Calculated properties

r²SCAN+U+rVV10 predicts that monoclinic Mn2CaO4 (P21/m, #11) has a density of 4.73 g/cm³. Experimentally, Mn2CaO4 (marokite, Pbcm) has a density of 4.64 g/cm³ (measured specific gravity).
DFT (PBE) predicts that TmNiBe2 (R-3m) has a V/N of 13.3 Å³/atom.
r²SCAN+U gives orthorhombic CrLi2O3 (Fddd, #70) a computed band gap of 0.94 eV.
hybrid DFT (HSE06) gives K2NiF4-type Ca2GeO4 (I4/mmm, #139) a computed direct gap E_g^dir of 5.70 eV.
r²SCAN+D4 gives rhombohedral Bi2Po2Te (R-3m, #166) a net magnetization of 0.00 μB per atom.
DFT (r2SCAN) gives orthorhombic Re2AcNaO6 (Pmn21, #31) a V/N of 12.4 Å³/atom.
DFT (r2SCAN) gives monoclinic MnBe2O3 (Cc, #9) a density of 3.95 g/cm³, an energy relative to competing phases of 105 meV/atom and an E_coh per atom of 5.74 eV/atom.
r²SCAN+U gives triclinic Co2O3 (P-1, #2) a net magnetization of 0.80 μB per atom.
r²SCAN+rVV10 gives Rb2AgRhI6 (Fm-3m) a density of 5.28 g/cm³, an energy relative to competing phases of 72 meV/atom and an E_coh per atom of 2.76 eV/atom.
r²SCAN+U gives monoclinic V3Fe5O12 (C2, #5) a computed direct gap E_g^dir of 1.12 eV.
DFT (r2SCAN) predicts that tetragonal CuPt2Mn (P4/mmm, #123) has a density of 15.02 g/cm³, an energy relative to competing phases of 19 meV/atom, an E_coh per atom of 5.09 eV/atom and a density of states at the Fermi level of 0.34 per eV per atom.
DFT (r2SCAN) gives monoclinic NiK2O3 (C2/m, #12) a formation energy from the elements of -1.21 eV/atom.